First-principles data

| formula | symmetry | system | theory | remark | result | measured |
|---|---|---|---|---|---|---|
| δ′-NbN | P63/mmc | -1% biaxial strain in the (10-10) plane | SCAN | - | density of states within about 0.2 eV of the Fermi energy 0.175 states/eV per atom; mean carrier speed at the Fermi energy 4.870 10⁵ m/s; ΔE vs. the undeformed cell 3.723 meV atom⁻¹; half-trace of the in-plane stress tensor (compression negative) -7.198 GPa | - |
| NbMoCo₆ | P6̄m2 | -2.25% strain applied along the [0001] axis | r²SCAN | doubtful | density of states within about 0.2 eV of the Fermi energy 0.508 states/eV per atom; DOS spin polarization near EF -39.13 %; largest atomic spin magnetic moment 0.825 μB | - |
| Ag₃Sn | Pm3̄m | - | GGA-PBE | - | density of states within about 0.2 eV of the Fermi energy 0.292 states/eV per atom; mean carrier speed at the Fermi energy 11.76 10⁵ m/s | - |
| FePtPdNi | Pmmm | biaxially strained by -2.4% in the (010) plane | BLYP | - | density of states within about 0.2 eV of the Fermi energy 0.985 states/eV per atom; mean carrier speed at the Fermi energy 2.914 10⁵ m/s; DOS spin polarization near EF -57.36 %; largest atomic spin magnetic moment 3.093 μB | - |
| TiCrC | R3m | - | WC | - | density of states within about 0.2 eV of the Fermi energy 0.828 states/eV per atom; mean carrier speed at the Fermi energy 2.384 10⁵ m/s | - |
| HfTa₃C₄ | C2/m | biaxially strained by +1% in the (100) plane | r²SCAN | - | density of states within about 0.2 eV of the Fermi energy 0.285 states/eV per atom; ΔE vs. the undeformed cell 4.488 meV atom⁻¹; half-trace of the in-plane stress tensor (compression negative) 6.259 GPa | - |
| ReVS3Te | P3m1 | - | LDA | - | density of states within about 0.2 eV of the Fermi energy 0.715 states/eV per atom | - |
| TaNb₃N₄ | C2/m | pressure: 5 GPa | r²SCAN | - | density of states within about 0.2 eV of the Fermi energy 0.360 states/eV per atom | - |
| CdSiAsCl | P3m1 | - | r²SCAN | doubtful | density of states within about 0.2 eV of the Fermi energy 0.158 states/eV per atom | - |
| Ni₃Fe₃Sn₂ | P6̄m2 | - | vdW-DF-C09 | - | density of states within about 0.2 eV of the Fermi energy 0.871 states/eV per atom; DOS spin polarization near EF -41.40 %; largest atomic spin magnetic moment 2.257 μB | - |
| Al | Fm-3m | at 6 GPa | rSCAN | - | density of states within about 0.2 eV of the Fermi energy 0.335 states/eV per atom; mean carrier speed at the Fermi energy 15.41 10⁵ m/s | - |
| CaF2-type nickel disilicide | - | - | BLYP | - | density of states within about 0.2 eV of the Fermi energy 0.322 states/eV per atom; mean carrier speed at the Fermi energy 7.387 10⁵ m/s | - |
| B2 CoFe | - | biaxially strained by -2% in the (001) plane | GGA-PBE | - | density of states within about 0.2 eV of the Fermi energy 0.740 states/eV per atom; mean carrier speed at the Fermi energy 3.775 10⁵ m/s; DOS spin polarization near EF -59.02 %; largest atomic spin magnetic moment 2.700 μB | unstrained CoFe (Pm-3m): ordered moment 2.8 μB (for Fe, ordered alloy, approximate, neutron diffraction and magnetization) |
| MoVS2Te2 | P3m1 | +1.5% uniaxial strain along [1-100] | rVV10 | - | density of states within about 0.2 eV of the Fermi energy 0.304 states/eV per atom; DOS spin polarization near EF -57.72 %; largest atomic spin magnetic moment 0.668 μB | - |
| VZr₂N₃ | I4/mmm | constrained to the HfZr₂N₃ lattice | WC | - | density of states within about 0.2 eV of the Fermi energy 0.538 states/eV per atom; DOS spin polarization near EF 37.87 %; largest atomic spin magnetic moment 1.587 μB | - |
| Fe₄Co₃ | R3 | pressure: 10 GPa | GGA-PBEsol | - | density of states within about 0.2 eV of the Fermi energy 1.583 states/eV per atom; DOS spin polarization near EF 6.93 %; largest atomic spin magnetic moment 1.229 μB | - |